Relaxed structures from a DFT study of these cases:
- an In vacancy with added 2 H near the interface of amorphous HfO2 on amorphous In2O3
- an In vacancy near the interface of amorphous HfO2 on amorphous In2O3

They can include metastable forms and reference structures, such as a clean host or a free molecule. Learned potentials proposed many of the starting structures, and made any amorphous part.

A periodic cell (H2Hf40In51O158, net moment 1 μB), relaxed in r2SCAN:
251
Lattice="11 0 0 0 11 0 0 0 26.2338" pbc="T T T"
O 10.895 9.495 0.015
O 9.538 7.141 0.241
Hf 7.729 8.157 0.199
O 5.866 9.47 0.243
Hf 5.616 5.476 0.337
O 0.02 4.591 0.42
In 1.841 5.713 0.543
O 3.932 6.456 0.528
In 9.857 0.247 0.608
O 1.09 0.823 0.576
O 7.751 0.888 0.737
O 2.744 3.686 0.997
O 2.825 9.656 1.122
In 5.752 0.341 1.383
In 0.79 2.923 1.432
In 4.368 8.29 1.43
O 3.8 1.266 1.59
O 6.542 7.19 1.657
O 8.689 9.336 1.657
O 9.934 1.986 1.881
In 10.734 8.316 1.901
In 7.951 2.847 2.046
O 5.591 4.599 2.114
O 1.51 7.22 2.083
In 2.149 0.133 2.454
O 6.117 2.008 2.643
In 4.203 3.053 2.706
O 1.03 4.727 2.921
O 8.26 4.686 3.071
O 0.225 10.161 3.083
O 5.653 10.123 3.188
O 1.399 1.931 3.295
In 7.511 9.12 3.319
O 4.278 7.451 3.392
In 6.497 5.913 3.471
In 10.168 5.311 3.628
O 9.993 7.429 3.721
In 2.373 6.399 3.784
In 10.315 1.377 3.9
O 8.275 1.929 4.073
O 3.514 4.476 4.194
In 6.365 0.892 4.548
O 7.141 7.551 4.528
O 2.716 10.506 4.481
O 4.366 1.952 4.641
O 10.435 3.374 4.75
In 1.579 3.572 4.686
In 4.26 8.983 4.855
O 7.925 10.367 4.929
In 0.833 9.555 5.056
O 2.264 7.994 5.283
O 6.428 4.957 5.422
In 8.322 3.533 5.487
O 1.269 5.551 5.58
O 10.747 0.429 5.688
O 9.248 5.456 5.688
In 8.951 7.484 5.652
In 4.817 3.653 5.823
In 3.232 0.814 6.112
O 5.141 10.62 6.126
O 6.713 2.333 6.196
O 1.863 2.504 6.447
O 10.385 8.832 6.468
O 4.642 7.831 6.636
In 9.032 10.514 6.646
In 10.758 4.9 7.049
In 2.637 6.654 6.994
In 6.034 6.255 7.165
O 7.592 7.821 7.212
O 4.192 5.116 7.258
O 9.648 3.042 7.413
In 0.365 1.529 7.542
O 4.241 2.254 7.468
O 1.927 10.812 7.547
In 6.04 1.282 7.838
In 5.792 9.238 7.837
O 1.582 4.939 8.141
O 7.456 10.701 8.064
O 10.177 0.023 8.384
O 10.083 6.396 8.369
In 2.979 3.519 8.544
O 7.28 5.08 8.606
O 1.705 7.598 8.576
In 0.375 9.161 8.578
O 4.78 10.822 8.962
In 8.261 7.104 9.126
O 5.949 7.585 9.136
In 8.715 3.423 9.332
O 1.554 2.049 9.367
In 2.718 0.208 9.536
O 6.645 2.302 9.572
O 9.566 8.804 9.725
In 0.732 5.959 9.752
O 10.499 4.224 9.964
In 8.703 10.754 9.986
O 4.024 4.085 10.22
In 6.016 4.394 10.173
O 1.371 9.895 10.377
O 9.331 1.727 10.607
In 5.69 0.683 10.789
O 6.82 9.917 10.878
In 0.411 2.776 11.121
O 3.716 0.942 11.247
O 7.902 7.246 11.223
In 5.657 7.946 11.185
O 7.819 4.174 11.278
O 3.526 7.431 11.332
O 1.655 4.71 11.54
O 0.414 7.076 11.45
O 5.713 5.839 11.712
In 9.669 8.206 11.835
In 1.874 8.57 11.904
In 3.626 5.406 11.966
O 9.089 10.299 12.142
In 8.296 2.486 12.4
O 6.715 1.137 12.501
H 9.93 10.461 12.61
In 7.647 5.743 12.737
O 1.223 1.749 12.816
In 3.262 2.114 12.874
O 10.191 3.55 12.85
In 0.204 5.438 12.992
O 4.442 3.724 13.128
O 5.708 8.709 13.18
O 0.069 9.01 13.295
In 7.166 10.209 13.254
O 9.463 6.66 13.403
O 2.96 9.102 13.592
O 9.269 1.474 14.061
O 7.201 3.453 14.141
O 3.957 6.109 14.192
H 9.524 0.563 14.263
O 1.401 4.145 14.336
Hf 0.173 2.586 14.549
O 3.68 0.989 14.556
O 6.708 5.992 14.571
O 0.807 6.615 14.702
Hf 4.408 8.131 14.71
O 8.5 9.159 14.705
In 2.052 10.559 14.67
Hf 5.37 4.336 14.825
Hf 10.33 8.043 14.982
O 6.865 0.379 15.156
O 0.446 0.62 15.261
Hf 2.371 5.567 15.525
O 9.648 3.574 15.63
Hf 7.895 2.253 15.654
O 1.028 8.94 15.785
O 3.551 3.903 15.922
O 5.994 8.388 15.894
O 3.687 9.834 16.088
Hf 4.856 0.622 16.184
O 9.201 6.5 16.223
O 5.868 2.652 16.261
O 3.217 7.293 16.306
Hf 7.121 6.866 16.411
Hf 8.043 10.113 16.473
O 9.108 0.84 16.598
O 0.894 2.579 16.622
O 5.663 5.401 16.712
O 10.058 9.31 16.802
Hf 9.402 4.744 17.239
Hf 0.106 0.882 17.378
O 1.745 5.145 17.398
Hf 2.308 8.657 17.43
O 8.015 3.265 17.491
O 6.214 10.718 17.461
O 3.631 1.22 17.624
Hf 2.564 3.209 17.651
O 7.847 8.409 17.708
O 1.443 10.473 17.943
Hf 6.228 4.041 18.009
O 7.639 5.662 18.225
O 0.701 7.582 18.174
O 4.397 3.482 18.569
O 10.603 4.527 18.783
Hf 9.951 8.654 18.8
O 8.503 10.403 18.792
O 10.064 1.638 19.034
O 1.496 1.751 18.964
Hf 6.581 9.716 19.12
O 3.207 9.117 19.207
Hf 2.922 0.239 19.392
Hf 1.213 5.892 19.368
O 5.858 7.885 19.368
O 3.162 6.332 19.585
O 2.132 3.964 19.653
O 9.078 7.24 19.879
O 4.983 10.787 19.904
Hf 0.229 2.999 20.132
O 6.141 4.507 20.087
Hf 7.167 6.434 20.19
O 10.497 9.931 20.254
Hf 8.96 0.631 20.413
Hf 4.091 3.716 20.533
Hf 4.053 7.719 20.522
O 7.219 1.829 20.588
O 0.519 7.458 20.678
O 3.663 1.75 20.794
O 7.206 10.273 21.05
O 0.285 4.954 21.199
O 1.932 10.794 21.211
O 9.585 2.53 21.347
O 8.441 5.171 21.276
Hf 5.642 0.813 21.539
O 5.505 6.687 21.498
Hf 0.854 9.142 21.737
Hf 7.467 3.519 21.822
Hf 9.91 6.566 21.84
O 1.095 2.512 21.997
O 3.203 4.76 22
O 7.825 7.625 21.979
O 2.802 8.105 22.045
O 5.385 2.882 22.147
O 9.34 0.157 22.365
O 10.029 8.559 22.648
O 4.27 10.956 22.726
Hf 2.476 1.094 22.828
Hf 8.068 9.587 22.875
Hf 1.323 4.474 23.029
O 6.477 4.806 23.195
O 0.656 6.486 23.233
Hf 10.241 1.822 23.28
Hf 6.517 6.822 23.367
O 6.801 0.344 23.511
O 8.211 2.795 23.509
Hf 4.459 4.421 23.621
O 6.183 8.854 23.623
O 0.817 0.628 23.813
O 3.012 2.843 23.824
O 1.18 9.066 23.82
O 9.211 6.305 23.884
O 10.758 3.689 24.016
O 4.583 6.458 23.951
Hf 2.652 7.334 23.998
O 2.514 5.253 24.523
Hf 5.05 10.321 24.523
Hf 10.498 7.891 24.68
O 8.603 9.036 24.797
O 3.149 0.435 24.869
O 3.559 8.925 24.904
O 9.373 1.145 25.015
Hf 7.45 1.796 25.101
In 9.422 4.799 25.355
O 6.904 6.572 25.415
O 5.007 3.891 25.508
O 5.505 1.137 25.582
O 1.32 7.417 25.612
Hf 1.817 10.076 25.578
In 3.563 2.246 25.879
O 7.853 3.627 26.197

A periodic cell (H2Hf40In51O158, net moment 1 μB), relaxed in r2SCAN:
251
Lattice="11 0 0 0 11 0 0 0 26.2338" pbc="T T T"
O 10.899 9.496 0.013
Hf 7.73 8.151 0.212
Hf 5.572 5.498 0.32
O 9.54 7.159 0.269
O 5.859 9.479 0.251
O 0.002 4.582 0.405
O 3.891 6.475 0.53
In 9.855 0.24 0.627
O 1.085 0.838 0.569
In 1.811 5.711 0.591
O 7.75 0.875 0.745
O 2.734 3.69 0.991
O 2.812 9.681 1.12
In 5.746 0.353 1.386
In 0.777 2.92 1.413
In 4.346 8.306 1.432
O 3.796 1.28 1.589
O 6.503 7.211 1.655
O 8.675 9.342 1.675
O 9.921 1.994 1.883
In 10.723 8.332 1.904
In 7.943 2.869 2.038
O 5.58 4.624 2.1
O 1.51 7.261 2.094
In 2.138 0.157 2.452
O 6.109 2.031 2.636
In 4.194 3.077 2.696
O 1.02 4.765 2.892
O 8.26 4.721 3.044
O 0.203 10.199 3.066
O 5.632 10.162 3.216
O 1.388 1.961 3.288
In 7.493 9.163 3.339
O 4.259 7.499 3.407
In 6.503 5.938 3.457
In 10.161 5.349 3.627
In 2.364 6.44 3.795
O 10.03 7.471 3.759
In 10.302 1.419 3.903
O 8.257 1.974 4.08
O 3.501 4.507 4.179
O 7.164 7.568 4.522
O 2.678 10.552 4.503
In 6.344 0.941 4.561
O 4.352 1.986 4.645
O 10.428 3.415 4.741
In 1.568 3.613 4.665
In 4.234 9.038 4.863
O 7.888 10.418 4.947
In 0.785 9.575 5.032
O 2.24 8.043 5.289
O 6.417 4.997 5.417
In 8.303 3.568 5.491
O 1.25 5.591 5.564
O 10.722 0.467 5.689
O 9.226 5.484 5.678
In 8.957 7.516 5.684
In 4.803 3.699 5.812
In 3.201 0.862 6.13
O 6.694 2.37 6.218
O 5.093 10.67 6.171
O 1.84 2.558 6.439
O 10.364 8.898 6.478
O 4.616 7.893 6.652
In 8.996 10.556 6.662
In 10.733 4.947 7.045
In 2.612 6.733 6.996
O 4.168 5.183 7.225
In 6.02 6.318 7.155
O 7.568 7.883 7.214
O 9.618 3.09 7.398
In 0.331 1.583 7.518
O 4.212 2.316 7.468
O 1.899 10.89 7.622
In 6.003 1.343 7.878
In 5.739 9.313 7.872
O 1.563 5.039 8.126
O 7.416 10.755 8.082
O 10.064 6.524 8.288
O 10.136 0.098 8.393
In 2.966 3.616 8.514
O 7.265 5.154 8.607
O 1.696 7.719 8.585
In 0.381 9.297 8.613
O 4.737 10.922 9.042
In 8.254 7.187 9.131
O 5.94 7.666 9.152
O 1.515 2.156 9.335
In 8.65 3.471 9.307
In 2.698 0.338 9.605
O 6.611 2.372 9.6
In 0.687 6.088 9.696
O 9.569 8.893 9.763
O 10.417 4.369 9.871
In 8.64 10.819 10.009
O 4.023 4.217 10.158
In 6.018 4.463 10.192
O 1.353 10.031 10.502
O 9.315 1.794 10.573
In 5.594 0.81 10.896
O 6.761 10.028 10.904
In 0.348 2.912 10.985
O 7.905 7.329 11.231
In 5.66 8.024 11.2
O 3.615 1.159 11.346
O 7.821 4.222 11.297
O 3.528 7.473 11.312
O 0.406 7.111 11.44
O 1.647 4.729 11.472
O 5.714 5.914 11.707
In 3.629 5.439 11.932
In 9.677 8.278 11.871
In 1.883 8.576 11.929
H 1.081 0.643 12.206
O 9.054 10.345 12.2
In 8.314 2.534 12.419
O 6.694 1.219 12.555
O 1.081 1.541 12.582
In 7.624 5.802 12.748
O 10.28 3.553 12.771
H 9.723 10.727 12.794
In 0.205 5.42 12.929
In 3.102 2.298 13.084
O 4.512 3.745 13.069
O 5.721 8.755 13.21
O 0.1 8.936 13.341
In 7.17 10.272 13.278
O 9.463 6.654 13.384
O 2.973 9.027 13.638
O 9.206 1.565 14.041
O 1.585 3.785 14.147
O 3.905 6.06 14.147
O 7.223 3.606 14.168
O 6.603 6.127 14.539
O 3.653 0.97 14.573
Hf 0.035 2.475 14.565
O 0.74 6.385 14.71
Hf 4.456 8.048 14.708
Hf 5.39 4.353 14.803
O 8.483 9.043 14.768
In 2.116 10.457 14.797
Hf 10.313 7.974 14.987
O 6.889 0.342 15.162
O 0.509 0.574 15.236
Hf 2.364 5.457 15.488
Hf 7.946 2.229 15.56
O 9.716 3.624 15.616
O 1.036 8.812 15.817
O 3.571 3.842 15.905
O 5.941 8.363 15.989
O 3.712 9.772 16.124
Hf 4.894 0.618 16.183
O 5.883 2.608 16.215
O 9.207 6.483 16.226
O 3.19 7.191 16.271
Hf 7.131 6.873 16.414
Hf 8.1 10.122 16.476
O 9.149 0.855 16.603
O 0.864 2.524 16.636
O 5.695 5.369 16.693
O 10.123 9.335 16.821
Hf 9.416 4.729 17.252
Hf 0.122 0.809 17.38
O 8.041 3.249 17.437
O 1.743 5.078 17.372
Hf 2.345 8.564 17.452
O 6.253 10.719 17.463
O 3.659 1.183 17.624
Hf 2.565 3.144 17.644
O 7.883 8.4 17.709
O 1.502 10.406 17.922
Hf 6.251 3.997 17.979
O 7.646 5.639 18.222
O 0.706 7.525 18.187
O 4.41 3.456 18.546
O 10.611 4.487 18.797
Hf 9.968 8.618 18.805
O 8.53 10.381 18.792
O 10.094 1.586 19.044
O 1.519 1.689 18.963
Hf 6.603 9.684 19.107
O 3.23 9.059 19.227
Hf 2.945 0.182 19.385
Hf 1.222 5.841 19.372
O 5.879 7.852 19.384
O 2.146 3.914 19.639
O 3.172 6.299 19.561
O 9.095 7.2 19.881
O 5.003 10.751 19.894
Hf 0.249 2.95 20.129
O 6.165 4.459 20.069
Hf 7.181 6.391 20.188
O 10.521 9.887 20.256
Hf 8.974 0.599 20.418
Hf 4.116 3.675 20.516
Hf 4.07 7.661 20.537
O 7.237 1.793 20.589
O 0.539 7.413 20.689
O 3.684 1.711 20.786
O 7.222 10.239 21.042
O 0.306 4.915 21.199
O 1.955 10.748 21.214
O 9.601 2.494 21.349
O 8.455 5.137 21.286
Hf 5.656 0.777 21.53
O 5.523 6.627 21.508
Hf 0.873 9.099 21.742
Hf 7.483 3.483 21.822
Hf 9.925 6.533 21.845
O 1.11 2.467 21.994
O 3.224 4.725 21.979
O 7.837 7.596 21.979
O 5.404 2.851 22.139
O 2.82 8.052 22.061
O 9.357 0.12 22.368
O 10.04 8.525 22.652
O 4.286 10.925 22.723
Hf 2.497 1.064 22.82
Hf 8.075 9.555 22.874
Hf 1.343 4.443 23.024
O 6.498 4.769 23.208
O 0.65 6.447 23.243
Hf 10.259 1.781 23.281
Hf 6.549 6.786 23.378
O 6.814 0.311 23.508
O 8.236 2.766 23.51
Hf 4.473 4.399 23.61
O 6.188 8.82 23.626
O 0.841 0.588 23.821
O 3.022 2.821 23.813
O 1.188 9.028 23.828
O 9.198 6.281 23.894
O 10.779 3.649 24.009
O 4.611 6.43 23.98
Hf 2.662 7.305 24.024
O 2.532 5.228 24.504
Hf 5.061 10.298 24.527
Hf 10.498 7.866 24.691
O 8.601 9.012 24.799
O 3.167 0.426 24.865
O 3.558 8.911 24.919
O 9.387 1.11 25.017
Hf 7.463 1.763 25.098
In 9.418 4.741 25.318
O 6.914 6.556 25.433
O 4.999 3.887 25.511
O 5.513 1.129 25.575
O 1.307 7.376 25.618
Hf 1.812 10.087 25.561
In 3.566 2.245 25.873
O 7.866 3.586 26.182

A periodic cell (H2Hf40In51O158, charge +1), relaxed in r2SCAN:
251
Lattice="11 0 0 0 11 0 0 0 26.2338" pbc="T T T"
O 10.893 9.5 0.028
Hf 7.721 8.161 0.209
Hf 5.624 5.478 0.335
O 9.527 7.146 0.252
O 5.86 9.479 0.256
O 0.008 4.584 0.434
In 1.841 5.697 0.549
O 3.929 6.452 0.519
In 9.84 0.25 0.614
O 1.085 0.826 0.582
O 7.742 0.898 0.737
O 2.735 3.688 1
O 2.81 9.65 1.149
In 5.748 0.351 1.393
In 0.782 2.911 1.425
In 4.368 8.287 1.421
O 3.793 1.274 1.598
O 6.53 7.185 1.646
O 8.687 9.351 1.661
O 9.926 1.986 1.891
In 10.734 8.333 1.909
In 7.946 2.863 2.049
O 5.591 4.606 2.114
O 1.507 7.214 2.088
In 2.149 0.146 2.471
O 6.117 2.018 2.648
In 4.205 3.065 2.708
O 1.031 4.753 2.924
O 8.248 4.696 3.096
O 0.229 10.171 3.096
O 5.654 10.145 3.205
O 1.391 1.949 3.299
In 7.52 9.163 3.331
O 4.284 7.467 3.393
In 6.478 5.939 3.47
In 10.161 5.326 3.618
O 10.003 7.44 3.718
In 2.386 6.421 3.8
In 10.307 1.393 3.913
O 8.274 1.958 4.081
O 3.517 4.497 4.19
O 7.146 7.576 4.513
O 2.722 10.528 4.49
In 6.369 0.917 4.557
O 4.364 1.98 4.644
In 1.59 3.588 4.683
O 10.444 3.4 4.754
In 4.272 9.01 4.852
O 7.939 10.397 4.944
In 0.839 9.584 5.072
O 2.269 8.018 5.293
O 6.423 4.993 5.423
In 8.311 3.577 5.472
O 1.297 5.567 5.59
In 8.956 7.51 5.631
O 10.736 0.447 5.701
O 9.261 5.482 5.692
In 4.82 3.679 5.826
In 3.24 0.842 6.112
O 5.155 10.652 6.123
O 6.714 2.372 6.197
O 1.863 2.537 6.457
O 10.392 8.847 6.477
O 4.646 7.863 6.637
In 9.023 10.524 6.68
In 10.784 4.91 7.029
In 2.648 6.687 7.007
In 6.036 6.282 7.163
O 7.61 7.847 7.195
O 4.191 5.141 7.265
O 9.67 3.074 7.424
In 0.352 1.552 7.536
O 4.245 2.276 7.471
O 1.917 10.838 7.529
In 6.053 1.303 7.83
In 5.806 9.264 7.842
O 7.458 10.72 8.098
O 1.579 4.977 8.166
O 10.172 0.052 8.408
O 10.101 6.378 8.382
In 2.976 3.549 8.529
O 7.294 5.085 8.598
O 1.7 7.631 8.595
In 0.372 9.206 8.557
O 4.767 10.85 8.934
In 8.271 7.115 9.099
O 5.962 7.568 9.097
In 8.714 3.439 9.326
O 1.539 2.091 9.364
In 2.719 0.265 9.497
O 6.651 2.317 9.57
O 9.576 8.795 9.691
In 0.741 6 9.782
O 10.467 4.295 10.016
In 8.736 10.748 10.078
O 4.024 4.068 10.221
In 6.017 4.393 10.154
O 1.375 9.95 10.345
O 9.356 1.767 10.607
In 5.681 0.679 10.764
O 6.739 9.875 10.84
In 0.39 2.792 11.118
In 5.687 7.932 11.149
O 3.706 0.909 11.242
O 7.915 7.237 11.191
O 3.577 7.394 11.218
O 7.813 4.177 11.283
O 1.647 4.769 11.532
O 0.439 7.174 11.482
O 5.719 5.83 11.701
In 9.654 8.257 11.823
In 1.993 8.591 11.751
In 3.642 5.38 11.958
O 9.091 10.248 12.165
In 8.29 2.49 12.394
O 6.726 1.112 12.464
In 7.667 5.766 12.698
O 1.213 1.773 12.806
In 3.263 2.058 12.875
O 10.191 3.587 12.853
In 0.206 5.467 12.988
O 4.433 3.683 13.117
H 10.626 9.968 13.121
O 5.741 8.648 13.181
In 7.218 10.16 13.183
O 9.487 6.728 13.394
O 0.168 9.186 13.356
O 2.978 9.061 13.507
H 9.444 0.524 13.843
O 9.271 1.462 14.014
O 3.939 6.089 14.149
O 7.177 3.357 14.156
O 1.368 4.16 14.348
O 3.654 0.913 14.54
Hf 0.166 2.562 14.543
O 6.727 5.898 14.533
In 2.004 10.461 14.629
O 0.829 6.635 14.688
Hf 4.375 8.098 14.663
O 8.571 9.095 14.725
Hf 5.382 4.246 14.808
O 6.882 0.303 15.122
Hf 10.306 7.965 15.131
O 0.493 0.628 15.284
Hf 2.392 5.534 15.52
Hf 7.895 2.154 15.648
O 9.614 3.495 15.623
O 6.03 8.324 15.782
O 0.988 8.945 15.814
O 3.548 3.853 15.895
O 3.693 9.772 16.046
Hf 4.845 0.585 16.162
O 9.193 6.408 16.196
O 5.856 2.572 16.25
O 3.254 7.246 16.301
Hf 7.118 6.771 16.362
Hf 8.026 10.046 16.463
O 9.134 0.744 16.61
O 0.873 2.606 16.63
O 5.67 5.327 16.685
O 9.88 9.029 16.946
Hf 9.386 4.661 17.246
Hf 0.11 0.896 17.388
O 1.791 5.115 17.401
Hf 2.308 8.65 17.358
O 8 3.182 17.495
O 6.218 10.715 17.457
O 3.577 1.139 17.59
Hf 2.569 3.17 17.646
O 7.621 8.37 17.634
Hf 6.233 3.988 18.017
O 0.774 7.509 18.14
O 1.284 10.383 18.054
O 7.647 5.614 18.208
O 4.409 3.406 18.562
O 10.614 4.509 18.766
O 8.536 10.292 18.842
O 10.046 1.638 19.033
O 1.493 1.73 18.958
Hf 10.179 8.665 18.984
Hf 6.581 9.714 19.129
O 3.204 9.102 19.165
Hf 1.246 5.867 19.345
Hf 2.908 0.208 19.408
O 5.843 7.892 19.387
O 2.138 3.936 19.642
O 3.184 6.293 19.625
O 9.049 7.307 19.851
O 4.971 10.775 19.91
Hf 0.226 2.993 20.13
O 6.128 4.515 20.071
Hf 7.161 6.441 20.18
Hf 8.95 0.622 20.427
O 10.529 10.034 20.398
Hf 4.091 3.712 20.526
Hf 4.038 7.731 20.519
O 7.211 1.84 20.584
O 0.461 7.564 20.597
O 3.661 1.742 20.794
O 7.188 10.287 21.066
O 0.293 4.995 21.168
O 1.973 10.781 21.235
O 9.585 2.541 21.346
O 8.446 5.188 21.256
Hf 5.635 0.818 21.538
O 5.503 6.7 21.491
Hf 7.469 3.53 21.819
Hf 9.897 6.597 21.843
Hf 0.881 9.169 21.814
O 1.098 2.533 21.99
O 3.2 4.749 21.994
O 7.829 7.627 21.986
O 5.382 2.893 22.139
O 2.79 8.109 22.052
O 9.282 0.2 22.4
O 10.023 8.58 22.675
O 4.272 10.972 22.742
Hf 2.483 1.115 22.833
Hf 8.055 9.605 22.896
Hf 1.319 4.499 23.008
O 6.474 4.822 23.178
O 0.674 6.53 23.177
Hf 10.237 1.841 23.284
Hf 6.5 6.838 23.364
O 6.793 0.353 23.538
O 8.203 2.816 23.512
Hf 4.457 4.426 23.613
O 6.172 8.866 23.627
O 0.806 0.624 23.776
O 3.019 2.848 23.831
O 9.239 6.31 23.885
O 4.571 6.466 23.939
O 1.185 9.071 23.867
O 10.758 3.716 24.005
Hf 2.648 7.338 24.019
O 2.502 5.258 24.511
Hf 5.045 10.334 24.536
Hf 10.486 7.902 24.7
O 8.595 9.051 24.815
O 3.137 0.446 24.878
O 3.556 8.929 24.933
O 9.38 1.186 25.033
Hf 7.444 1.809 25.104
In 9.418 4.801 25.359
O 6.902 6.582 25.405
O 5.007 3.9 25.5
O 5.496 1.149 25.595
O 1.295 7.38 25.617
Hf 1.82 10.093 25.61
In 3.569 2.258 25.883
O 7.838 3.65 26.206

A periodic cell (H2Hf40In51O158, net moment 1 μB), relaxed in r2SCAN:
251
Lattice="11 0 0 0 11 0 0 0 26.2338" pbc="T T T"
O 10.895 9.49 0.01
O 9.528 7.145 0.25
Hf 7.724 8.148 0.198
O 5.853 9.477 0.236
Hf 5.553 5.496 0.305
O 10.992 4.583 0.421
O 3.878 6.479 0.531
In 9.846 0.236 0.602
O 1.084 0.832 0.559
In 1.8 5.718 0.613
O 7.744 0.873 0.728
O 2.73 3.692 0.985
O 2.815 9.677 1.107
In 5.743 0.354 1.371
In 0.781 2.911 1.405
In 4.351 8.308 1.434
O 3.795 1.283 1.58
O 6.504 7.222 1.653
O 8.684 9.342 1.652
O 9.924 1.984 1.861
In 10.727 8.345 1.906
In 7.949 2.865 2.03
O 5.576 4.628 2.087
O 1.51 7.275 2.11
In 2.144 0.152 2.44
O 6.113 2.032 2.619
In 4.195 3.079 2.689
O 1.042 4.78 2.897
O 8.253 4.71 3.062
O 0.218 10.195 3.089
O 5.646 10.153 3.187
O 1.399 1.961 3.279
In 7.498 9.146 3.31
In 6.491 5.939 3.45
O 4.268 7.49 3.406
In 10.165 5.335 3.612
O 9.987 7.447 3.715
In 2.369 6.447 3.812
In 10.31 1.396 3.879
O 8.272 1.961 4.061
O 3.512 4.511 4.184
In 6.369 0.931 4.533
O 7.142 7.572 4.519
O 2.723 10.545 4.47
O 4.374 1.996 4.626
O 10.43 3.405 4.696
In 1.569 3.616 4.669
In 4.272 9.028 4.862
O 7.93 10.399 4.91
In 0.848 9.61 5.068
O 2.274 8.044 5.316
O 6.44 5 5.412
In 8.34 3.571 5.476
O 1.277 5.588 5.593
In 8.961 7.517 5.634
O 10.744 0.476 5.68
O 9.275 5.488 5.709
In 4.823 3.704 5.804
In 3.237 0.871 6.09
O 5.149 10.67 6.115
O 6.722 2.379 6.181
O 1.863 2.565 6.438
O 10.394 8.872 6.461
In 9.032 10.548 6.628
O 4.664 7.88 6.652
In 2.654 6.716 7.023
In 10.773 4.974 7.103
In 6.066 6.297 7.156
O 7.625 7.87 7.206
O 4.213 5.167 7.252
O 9.668 3.094 7.395
In 0.362 1.577 7.522
O 4.242 2.306 7.451
O 1.925 10.871 7.514
In 6.04 1.326 7.814
In 5.811 9.277 7.85
O 7.46 10.747 8.047
O 1.613 5.043 8.169
O 10.176 0.061 8.368
O 10.134 6.528 8.392
In 2.991 3.588 8.52
O 7.316 5.121 8.602
O 1.746 7.689 8.62
In 0.349 9.197 8.575
O 4.777 10.871 8.931
In 8.282 7.16 9.141
O 6.009 7.604 9.134
O 1.562 2.12 9.344
In 8.726 3.454 9.321
In 2.717 0.281 9.486
O 6.654 2.332 9.555
In 0.757 6.06 9.799
O 9.568 8.88 9.78
O 10.523 4.299 9.883
In 8.68 10.816 9.969
O 4.047 4.105 10.211
In 6.042 4.427 10.166
O 1.373 9.976 10.36
O 9.344 1.768 10.586
In 5.684 0.708 10.768
O 6.797 9.934 10.826
In 0.424 2.876 11.09
O 3.704 0.912 11.24
O 3.63 7.425 11.232
In 5.736 7.964 11.193
O 7.849 4.206 11.26
O 7.956 7.282 11.26
O 1.657 4.836 11.518
O 0.467 7.24 11.514
O 5.758 5.85 11.728
In 2.062 8.63 11.754
In 9.681 8.316 11.888
In 3.665 5.417 11.956
O 9.005 10.385 12.17
In 8.298 2.522 12.4
O 6.671 1.182 12.49
H 9.532 0.01 12.701
O 1.235 1.842 12.775
O 10.214 3.643 12.776
In 7.695 5.754 12.759
In 3.286 2.073 12.876
In 0.222 5.503 13.013
O 4.418 3.72 13.113
O 5.729 8.73 13.194
In 7.136 10.265 13.291
O 9.51 6.742 13.445
O 0.023 9.14 13.409
O 2.969 9.073 13.548
H 10.823 10.056 13.665
O 9.235 1.552 14.002
O 7.179 3.535 14.112
O 3.95 6.096 14.167
O 1.276 4.212 14.384
O 3.737 0.954 14.543
Hf 0.081 2.494 14.475
O 6.718 6.039 14.568
O 0.851 6.717 14.729
Hf 4.422 8.11 14.712
Hf 5.379 4.338 14.799
O 8.498 9.082 14.772
In 2.166 10.503 14.773
O 6.877 0.353 15.153
O 0.454 0.496 15.163
Hf 10.267 8.001 15.181
Hf 7.96 2.232 15.547
Hf 2.384 5.517 15.531
O 9.663 3.598 15.621
O 1.104 8.792 15.749
O 3.533 3.857 15.889
O 5.973 8.366 15.925
O 3.735 9.784 16.079
Hf 4.907 0.636 16.187
O 5.872 2.627 16.205
O 9.228 6.505 16.28
O 3.274 7.228 16.33
Hf 7.103 6.859 16.422
O 0.897 2.459 16.546
Hf 8.059 10.116 16.499
O 9.116 0.848 16.592
O 5.658 5.37 16.686
O 10.043 9.376 16.868
Hf 0.093 0.783 17.324
Hf 9.387 4.693 17.254
O 1.718 5.085 17.384
O 8.007 3.225 17.453
Hf 2.313 8.55 17.451
O 6.219 10.705 17.467
O 3.646 1.188 17.614
Hf 2.536 3.138 17.621
O 7.822 8.381 17.735
O 1.499 10.409 17.853
Hf 6.221 3.996 17.975
O 7.62 5.624 18.216
O 0.666 7.525 18.166
O 4.376 3.462 18.531
O 10.592 4.448 18.78
Hf 9.915 8.622 18.803
O 8.472 10.379 18.803
O 1.493 1.683 18.926
O 10.083 1.556 19.022
Hf 6.559 9.672 19.118
O 3.191 9.06 19.23
Hf 2.92 0.182 19.368
Hf 1.19 5.832 19.371
O 5.833 7.839 19.385
O 2.116 3.902 19.632
O 3.133 6.292 19.562
O 9.072 7.177 19.877
O 4.967 10.752 19.887
Hf 0.23 2.927 20.114
O 6.131 4.457 20.063
Hf 7.152 6.386 20.183
O 10.493 9.882 20.244
Hf 8.947 0.599 20.405
Hf 4.082 3.67 20.504
Hf 4.037 7.652 20.537
O 7.21 1.789 20.579
O 0.52 7.409 20.681
O 3.653 1.708 20.774
O 7.18 10.231 21.048
O 0.277 4.909 21.186
O 1.926 10.749 21.198
O 9.58 2.488 21.328
O 8.423 5.131 21.281
Hf 5.629 0.774 21.524
O 5.495 6.623 21.511
Hf 0.851 9.096 21.734
Hf 7.453 3.478 21.814
Hf 9.899 6.527 21.836
O 1.086 2.463 21.986
O 3.199 4.723 21.969
O 7.813 7.594 21.968
O 5.374 2.846 22.13
O 2.794 8.049 22.062
O 9.334 0.117 22.354
O 10.02 8.52 22.641
O 4.263 10.915 22.714
Hf 2.476 1.058 22.811
Hf 8.055 9.552 22.867
Hf 1.319 4.44 23.016
O 6.475 4.761 23.202
O 0.626 6.44 23.238
Hf 10.239 1.779 23.265
Hf 6.532 6.779 23.372
O 6.793 0.307 23.502
O 8.216 2.756 23.492
Hf 4.448 4.395 23.6
O 6.177 8.812 23.628
O 0.821 0.583 23.808
O 3.001 2.816 23.804
O 1.168 9.021 23.824
O 9.174 6.278 23.882
O 10.758 3.646 24.008
O 4.596 6.424 23.986
Hf 2.645 7.297 24.023
O 2.515 5.222 24.492
Hf 5.048 10.294 24.519
Hf 10.485 7.861 24.681
O 8.597 9.015 24.791
O 3.153 0.423 24.855
O 3.544 8.907 24.906
O 9.371 1.107 24.999
Hf 7.449 1.765 25.088
In 9.415 4.755 25.326
O 6.901 6.552 25.428
O 4.984 3.883 25.501
O 5.499 1.129 25.564
O 1.294 7.366 25.617
Hf 1.806 10.079 25.554
In 3.553 2.241 25.864
O 7.864 3.585 26.175
